{"formula": "In₆TeSSe₄", "case": "2D slab", "xc": "PBE+rVV10L", "remark": "doubtful", "EA [eV]": 4.35}